{"compound": "Nb3W5", "space_group": "Im-3m", "method": "PET-OMAD-S (machine-learned potential)", "polycrystalline shear modulus in the Voigt-Reuss-Hill approximation [GPa]": 82.27, "Young's modulus E in the Hill approximation [GPa]": 221.3, "elastic stiffness constant C11 [GPa]": 354.0, "elastic stiffness constant C12 [GPa]": 180.3, "elastic stiffness constant C44 [GPa]": 79.36, "Poisson's ratio (Voigt–Reuss–Hill average)": 0.345}
{"compound": "TiCo2Pt", "space_group": "P4/mmm", "system": "-2.25% biaxial strain parallel to (001)", "method": "GGA-PBEsol", "remark": "doubtful: the cells may be in different spin or electronic states, so their differences needn't come from the stated change; without LO-TO splitting", "highest phonon wavenumber at q = 0 (without LO–TO splitting) [cm⁻¹]": 282}